{"compound": "GaS", "system": "isolated sheet", "method": "PBEsol+D3(BJ)", "ionisation energy [eV]": 6.29}
{"compound": "ordered Sb2S1.5Se0.5Te", "system": "isolated sheet, +1% uniaxial strain along a shortest lattice vector", "method": "DFT-LDA", "remark": "doubtful", "ionisation energy [eV]": 5.30}
{"compound": "GeSb2Te4", "system": "isolated sheet", "method": "HSE06@PBE", "remark": "doubtful", "ionisation energy [eV]": 5.28}
{"compound": "InS", "system": "isolated sheet, +0.8% biaxial strain in its plane", "method": "HSE", "ionisation energy [eV]": 6.89}
{"compound": "ordered W0.5Mo0.5S2", "system": "isolated sheet, +1.5% uniaxial strain in its plane, at right angles to a shortest lattice vector", "method": "r²SCAN", "ionisation energy [eV]": 5.97}
{"compound": "SnGeTe2", "system": "sheet", "method": "PBE0@PBE", "remark": "doubtful", "ionisation energy [eV]": 4.27}
{"compound": "GeSSe", "system": "isolated sheet", "method": "r²SCAN", "remark": "doubtful", "ionisation energy [eV]": 5.98}
{"compound": "TiS2", "system": "isolated sheet, on the lattice of TiSe2", "method": "rSCAN", "ionisation energy [eV]": 6.52}
{"compound": "Bi2Te3", "system": "isolated sheet", "method": "HSE03", "ionisation energy [eV]": 5.64}
{"compound": "CrMoO6", "system": "sheet, -1% biaxial strain in its plane", "method": "rSCAN", "remark": "doubtful", "ionisation energy [eV]": 9.01}
{"compound": "PtSe2", "system": "sheet, +1.2% uniaxial strain in its plane, at right angles to a shortest lattice vector", "method": "GGA-PBE", "ionisation energy [eV]": 5.71}
{"compound": "BiSbSeTe2", "system": "isolated sheet", "method": "HSE", "ionisation energy [eV]": 5.34}
{"compound": "GeBi2Te4", "system": "sheet", "method": "optB88-vdW", "remark": "doubtful", "ionisation energy [eV]": 5.44}
{"compound": "PbPSe3", "system": "sheet, on the lattice of PbPTe3", "method": "DFT-LDA", "ionisation energy [eV]": 5.92}
{"compound": "InSbSeTe2", "system": "isolated sheet", "method": "vdW-DF-cx", "remark": "doubtful", "ionisation energy [eV]": 5.61}
{"compound": "SbI3", "system": "isolated sheet", "method": "r²SCAN", "ionisation energy [eV]": 6.38}
{"compound": "In3Se2S", "system": "isolated sheet, +1% biaxial strain in its plane", "method": "optB86b-vdW", "remark": "doubtful", "ionisation energy [eV]": 6.20}
{"compound": "YAsSe2Te", "system": "isolated sheet", "method": "GGA-PBE", "remark": "doubtful", "ionisation energy [eV]": 6.61}
{"compound": "VSSe", "system": "isolated sheet, on the lattice of MoSSe", "method": "r²SCAN", "ionisation energy [eV]": 6.05}
{"compound": "Bi2Se2Te", "system": "sheet", "method": "GGA-PBE", "ionisation energy [eV]": 5.96}
{"compound": "ordered W0.5Mo0.5Se2", "system": "isolated sheet", "method": "HSE03", "ionisation energy [eV]": 5.53}
{"compound": "Re3Te2Se2Br", "system": "isolated sheet, +1.5% biaxial strain in its plane", "method": "revTPSS", "ionisation energy [eV]": 6.07}
{"compound": "Pt3S3Te2Se", "system": "isolated sheet, +2% biaxial strain in its plane", "method": "HSE", "remark": "doubtful", "ionisation energy [eV]": 5.52}
{"compound": "ordered BiSbTe1.5Se1.5", "system": "isolated sheet, +1.6% biaxial strain in its plane", "method": "DFT-LDA", "ionisation energy [eV]": 5.48}